1. bare β-Si3N4(10-10), surface Si atom (bonded to 4 N; 0.6 Å below the surface's top heavy atom; one of 3 alike): PBEsol ΔSCF on r2SCAN+rVV10 geometries (remark: its lab check passed, but had no case like this) Si 2p3/2 CEBE (vs. vacuum, calibrated to one measured line) 108.23 eV, silicon 2p3/2 core-electron binding energy shift (ΔCEBE) from the same level in the substrate 0.96 eV
2. α-cristobalite SiO2(101) slab with single (Q3) silanols at a coverage of 4.9 nm⁻², Si atom (in C4H11NSi; bonded to H and N, and to O of the surface) of the adsorbed product of the step O-SiH2(NEt2)* + H → O-SiH(NEt2)* + H2 (earlier: SiH2(NEt2)2 binds at O-H and loses NEt2 as HNEt2), adsorbate coverage of 0.61 per nm²: PBEsol ΔSCF on r2SCAN+rVV10 geometries (remark: its lab check passed, but had no case like this; the product may have lower forms) Si 2p3/2 XPS peak position on a binding-energy scale zeroed at the adsorbate-free surface's vacuum level and calibrated with one measured line 106.97 eV, silicon 2p3/2 core-electron binding energy shift (ΔCEBE) from the same level in the substrate -1.43 eV
3. clean NiSi(010) (Pnma setting, b the shortest axis), surface Si atom (bonded to 4 Ni and Si, and to O of the adsorbate; 0.1 Å above the adsorbate-free surface's top heavy atom) beside intact adsorbed HCOOH, adsorbate coverage of 0.89 per nm²: RPBE ΔSCF on r2SCAN+rVV10 geometries (remark: its lab check passed, but had no case like this; the thin slab distorts; the surface is metastable, as it has a lower form) Fermi-referenced Si 2p3/2 XPS binding energy calibrated to a single measured peak 99.94 eV, silicon 2p3/2 core-electron binding energy shift (ΔCEBE) from the same level in the substrate 0.26 eV
4. adsorbate-free W (110) facet, Si atom (in H7NSi3; bonded to 3 H and N, and to 2 W of the surface) of reacted trisilylamine (split into H8NSi3 (on W) and H (on W)), adsorbate coverage of 0.88 per nm²: r2SCAN ΔSCF on r2SCAN+rVV10 geometries (remark: its lab check passed, but had no case like this; other products may be lower) Fermi-referenced Si 2p3/2 XPS binding energy calibrated to a single measured peak 100.50 eV
5. clean α-Al2O3(0001), Si atom (bonded to N and 3 C; one of 2 alike) of intact adsorbed SiMe3(NHSiMe3), adsorbate coverage of 0.73 per nm²: HSE06 ΔSCF on r2SCAN+rVV10 geometries (remark: its lab check passed, but had no case like this) Si 2p3/2 XPS peak position on a binding-energy scale zeroed at the adsorbate-free surface's vacuum level and calibrated with one measured line 106.30 eV
6. Si(100)-(2×1), with one H on each dimer atom, Si atom (bonded to 3 H) of intact adsorbed SiH2, coverage 0.85 per nm²: PBEsol ΔSCF on r2SCAN+rVV10 geometries (remark: its lab check passed, but had no case like this; at best metastable, as a reacted form is lower) Si 2p3/2 XPS peak position on a binding-energy scale zeroed at the adsorbate-free surface's vacuum level and calibrated with one measured line 104.27 eV, silicon 2p3/2 core-electron binding energy shift (ΔCEBE) from the same level in the substrate 0.28 eV
7. (-111)-oriented monoclinic ZrO2 after surface hydroxylation (4.5 × 10¹⁴ OH/cm² in bridging sites), Si atom (bonded to N and 3 C) of intact adsorbed SiMe3(NMe2), adsorbate coverage of 0.75 per nm²: HSE06 ΔSCF on r2SCAN+rVV10 geometries (remark: its lab check passed, but had no case like this; a bond of the surface opens) Si 2p3/2 XPS peak position on a binding-energy scale zeroed at the adsorbate-free surface's vacuum level and calibrated with one measured line 105.66 eV
8. adsorbate-free Ru (0001) facet, Si atom (bonded to O and 3 C) of intact adsorbed SiMe3(OH), adsorbate coverage of 0.99 per nm²: RPBE ΔSCF on r2SCAN+rVV10 geometries (remark: its lab check passed, but had no case like this; the hole is probably overscreened in this small cell) Fermi-referenced Si 2p3/2 XPS binding energy calibrated to a single measured peak 101.20 eV
9. bare TiSi2 (001) substrate (C54 phase), Si atom (in Cl2HSi; bonded to H and 2 Cl, and to Si of the surface) of reacted SiHCl3 (split into Cl2HSi (on Si and Ti) and Cl (on Ti)), adsorbate coverage of 0.64 per nm²: r2SCAN ΔSCF on r2SCAN+rVV10 geometries (remark: its lab check passed, but had no case like this; the thin slab distorts; the surface is metastable, as it has a lower form; other products may be lower) Fermi-referenced Si 2p3/2 XPS binding energy calibrated to a single measured peak 101.69 eV, silicon 2p3/2 core-electron binding energy shift (ΔCEBE) from the same level in the substrate 2.72 eV, initial-state contribution to the Si 2p3/2 core-level shift relative to the substrate peak 2.02 eV, final-state (screening) contribution to the Si 2p3/2 binding energy shift from the substrate line 0.70 eV
10. bare CoSi2(111) slab whose topmost trilayer is Si–Co–Si, surface Si atom (bonded to 3 Co and 3 Si, and to N of the adsorbate; 0.1 Å below the adsorbate-free surface's top heavy atom) beside intact adsorbed NH3, adsorbate coverage of 0.91 per nm²: PBEsol ΔSCF on r2SCAN+rVV10 geometries (remark: its lab check passed, but had no case like this) Fermi-referenced Si 2p3/2 XPS binding energy calibrated to a single measured peak 99.74 eV, silicon 2p3/2 core-electron binding energy shift (ΔCEBE) from the same level in the substrate 0.16 eV
11. adsorbate-free Mo (110) facet, Si atom (in SiH; bonded to H, and to 4 Mo of the surface) of reacted SiH2 (split into SiH (on Mo) and H (on Mo)), adsorbate coverage of 0.89 per nm²: RPBE ΔSCF on r2SCAN+rVV10 geometries (remark: its lab check passed, but had no case like this; other products may be lower) Fermi-referenced Si 2p3/2 XPS binding energy calibrated to a single measured peak 98.74 eV
12. 4H-SiC(0001), with one H on each top Si atom, surface Si atom (bonded to 3 C, and to O of the adsorbate; level with the adsorbate-free surface's top heavy atom) beside reacted H2O2 (split into OH (with H from the slab, on Si) and H2O (with no bond to the surface)), coverage 1.02 per nm²: PBEsol ΔSCF on r2SCAN+rVV10 geometries (remark: other products may be lower) Si 2p3/2 XPS peak position on a binding-energy scale zeroed at the adsorbate-free surface's vacuum level and calibrated with one measured line 105.81 eV, silicon 2p3/2 core-electron binding energy shift (ΔCEBE) from the same level in the substrate 0.23 eV
13. hydroxylated (111)-oriented slab of bixbyite In2O3 with 3.4 bridged OH groups per nm², Si atom (in C3H9Si; bonded to 3 C, and to O of the surface) of the adsorbed product of the step O-H* + SiMe3(NMe2) → O-SiMe3* + HNMe2, adsorbate coverage of 0.56 per nm²: PBEsol ΔSCF on r2SCAN+rVV10 geometries (remark: its lab check passed, but had no case like this; the product may have lower forms) Si 2p3/2 XPS peak position on a binding-energy scale zeroed at the adsorbate-free surface's vacuum level and calibrated with one measured line 104.81 eV
14. (2×1)-reconstructed Si0.5Ge0.5(100) with each dimer atom capped by a single H, surface Si atom (bonded to H, Si and Ge, and to C of the adsorbate; level with the adsorbate-free surface's top heavy atom) beside reacted CF2 (inserted into a surface Ge-Si bond), adsorbate coverage of 0.82 per nm²: PBEsol ΔSCF on r2SCAN+rVV10 geometries (remark: one random arrangement of the alloy; other products may be lower) Si 2p3/2 XPS peak position on a binding-energy scale zeroed at the adsorbate-free surface's vacuum level and calibrated with one measured line 104.41 eV, silicon 2p3/2 core-electron binding energy shift (ΔCEBE) from the same level in the substrate 0.32 eV